First-principles data

## amorphous In-Ga-Zn-O (In:Ga:Zn = 4:1:1), H atom (neighbours In at 1.85 Å (which has 5 O), In at 1.97 Å (5 O); nearest O at 2.46 and 2.50 Å) at an O vacancy with one H 3.7 Å away (charge -1; as H on metal; the missing O was bonded to 4 In; the metals nearest to the vacant site are Ga at 1.7 Å, In at 1.7 Å, In at 1.8 Å, In at 3.2 Å and Zn at 3.6 Å)
LAK on r2SCAN geometries results
remark: such values missed their lab check, which had only other elements; a learned potential made the glass; it may ionize in a larger cell; metals trap two of the electrons, and in HSE06 such forms are almost never as stable as charge +1
quadrupole coupling C_Q of ²H: 0.063 MHz
field-gradient asymmetry η: 0.05

## amorphous In-Ga-Zn-O (In:Ga:Zn = 1:4:1), H atom (neighbours Ga at 1.54 Å (which has 3 O); nearest O at 2.50 and 2.58 Å) at interstitial H (charge -1; as H on metal; nearest metals Ga at 1.5 Å, Ga at 2.6 Å, Ga at 2.6 Å, In at 2.9 Å and Zn at 3.2 Å)
LAK on r2SCAN geometries results
remark: such values missed their lab check, which had only other elements; a learned potential made the glass; usually not the lowest form at this charge; includes a lasting rearrangement of the glass
quadrupole coupling C_Q of ²H: 0.082 MHz
field-gradient asymmetry η: 0.05

## amorphous In-Ga-Zn oxide (In:Ga:Zn = 3:1:1), H atom (neighbours In at 1.94 Å (which has 5 O), In at 1.99 Å (5 O); nearest O at 2.71 and 2.74 Å) at an O vacancy holding two H (charge 0; as two H on metals; the missing O was bonded to 4 In; nearest metals In at 2.1 Å, In at 2.2 Å, In at 2.4 Å, In at 2.6 Å and In at 3.8 Å)
LAK on r2SCAN geometries results
remark: such values missed their lab check, which had only other elements; a learned potential made the glass; the structure isn't a minimum in HSE06
quadrupole coupling C_Q of ²H: 0.052 MHz
field-gradient asymmetry η: 0.19

## non-crystalline Ga-Zn oxide of metal composition Ga:Zn = 1:1, H atom (neighbours Zn at 1.73 Å (which has 3 O), Zn at 1.78 Å (4 O), Ga at 2.09 Å (4 O); nearest O at 2.53 and 2.53 Å) at an O vacancy holding one H (charge +1; as H on metal; the missing O was bonded to 1 Ga and 3 Zn; nearest metals Zn at 1.7 Å, Zn at 2.0 Å, Ga at 2.1 Å, Zn at 2.9 Å and Ga at 3.4 Å)
LAK on r2SCAN geometries results
remark: such values missed their lab check, which had only other elements; a learned potential made the glass
quadrupole coupling C_Q of ²H: 0.048 MHz
field-gradient asymmetry η: 0.81

## amorphous In-Ga oxide (In:Ga = 1:5), H atom (neighbours Ga at 1.59 Å (which has 3 O), In at 2.34 Å (5 O); nearest O at 2.57 and 2.63 Å) at interstitial H (charge -1; as H on metal; nearest metals Ga at 1.6 Å, In at 2.3 Å, Ga at 3.0 Å, In at 3.1 Å and Ga at 3.2 Å)
HSE06 on r2SCAN geometries results
remark: such values missed their lab check, which had only other elements; a learned potential made the glass; usually not the lowest form at this charge
quadrupole coupling C_Q of ²H: 0.074 MHz
field-gradient asymmetry η: 0.10

## amorphous In-Ga-Zn-O (In:Ga:Zn = 1:3:2), H atom (neighbours Ga at 1.55 Å (which has 3 O); nearest O at 2.48 and 2.64 Å) at an O vacancy with one H 3.8 Å away (charge -1; as H on metal; the missing O was bonded to 3 Ga; the metals nearest to the vacant site are Ga at 1.4 Å, In at 2.1 Å, Zn at 2.4 Å, Ga at 3.3 Å and Ga at 3.4 Å)
HSE06 on r2SCAN geometries results
remark: such values missed their lab check, which had only other elements; a learned potential made the glass; metals trap two of the electrons, and in HSE06 such forms are almost never as stable as charge +1
quadrupole coupling C_Q of ²H: 0.075 MHz
field-gradient asymmetry η: 0.09

## amorphous In-Ga-Zn-O (In:Ga:Zn = 1:1:4), H atom (neighbours Zn at 1.81 Å (which has 4 O), Ga at 1.85 Å (5 O), Zn at 2.22 Å (4 O); nearest O at 2.44 and 2.53 Å) at interstitial H (charge -1; as H on metal; nearest metals Zn at 1.8 Å, Ga at 1.8 Å, Zn at 2.2 Å, Zn at 2.5 Å and Zn at 2.7 Å)
r2SCAN results
remark: such values missed their lab check, which had only other elements; a learned potential made the glass; usually not the lowest form at this charge; the sign means little, as η is near 1
quadrupole coupling C_Q of ²H: -0.030 MHz
field-gradient asymmetry η: 0.89

## non-crystalline Ga-Zn oxide of metal composition Ga:Zn = 5:1, H atom (neighbours Ga at 1.62 Å (which has 3 O), Ga at 1.75 Å (4 O); nearest O at 2.46 and 2.52 Å; H at 2.13 Å) at an O vacancy holding two H (charge 0; as two H on metals; the missing O was bonded to 3 Ga; nearest metals Ga at 1.7 Å, Ga at 1.9 Å, Ga at 2.3 Å, Ga at 3.3 Å and Ga at 3.4 Å)
LAK on r2SCAN geometries results
remark: such values missed their lab check, which had only other elements; a learned potential made the glass
quadrupole coupling C_Q of ²H: 0.089 MHz
field-gradient asymmetry η: 0.35

## underdense amorphous InGaZnO₄ of density 5.24 g/cm³, H atom (of a hydroxyl; nearest O at 0.969 and 2.25 Å; its O has Ga at 1.88 Å (which has 4 O), In at 2.18 Å (6 O)) at interstitial H (charge +1; as a hydroxyl; nearest metals Ga at 2.4 Å, In at 2.6 Å, Zn at 2.7 Å, Ga at 2.9 Å and Zn at 3.4 Å)
r2SCAN results
remark: such values missed their lab check, which had only other elements; a learned potential made the glass
quadrupole coupling C_Q of ²H: 0.288 MHz
field-gradient asymmetry η: 0.06

## non-crystalline In-Ga oxide of metal composition In:Ga = 1:2, H atom (of a hydroxyl; nearest O at 1.013 and 1.65 Å; its O has Ga at 1.85 Å (which has 4 O), In at 2.35 Å (6 O), In at 2.49 Å (6 O)) at interstitial H (charge +1; as a hydroxyl; nearest metals Ga at 2.4 Å, In at 2.8 Å, Ga at 2.8 Å, In at 3.0 Å and Ga at 3.1 Å)
HSE06 on r2SCAN geometries results
remark: such values missed their lab check, which had only other elements; a learned potential made the glass
quadrupole coupling C_Q of ²H: 0.169 MHz
field-gradient asymmetry η: 0.05

## non-crystalline In-Zn oxide of metal composition In:Zn = 1:2, H atom (of a hydroxyl; nearest O at 1.025 and 1.52 Å; its O has Zn at 1.99 Å (which has 3 O), In at 2.17 Å (6 O), In at 2.30 Å (6 O)) at interstitial H (charge -1; as a hydroxyl; nearest metals Zn at 2.3 Å, Zn at 2.5 Å, In at 2.6 Å, In at 2.6 Å and In at 2.8 Å)
LAK on r2SCAN geometries results
remark: such values missed their lab check, which had only other elements; a learned potential made the glass; it may ionize in a larger cell; metals trap two of the electrons, and in HSE06 such forms are almost never as stable as charge +1; includes a lasting rearrangement of the glass
quadrupole coupling C_Q of ²H: 0.134 MHz
field-gradient asymmetry η: 0.02

## amorphous In-Ga-Zn-O (In:Ga:Zn = 2:3:1), H atom (of a hydroxyl; nearest O at 0.972 and 1.97 Å; its O has Ga at 2.05 Å (which has 6 O), Ga at 2.12 Å (5 O), In at 2.25 Å (5 O)) at an O vacancy holding two H (charge +2; as one H on metal and a hydroxyl; the missing O was bonded to 2 In and 2 Ga; nearest metals Ga at 1.9 Å, Ga at 2.4 Å, In at 2.5 Å, In at 3.0 Å and In at 3.4 Å)
LAK on r2SCAN geometries results
remark: such values missed their lab check, which had only other elements; a learned potential made the glass
quadrupole coupling C_Q of ²H: 0.269 MHz
field-gradient asymmetry η: 0.04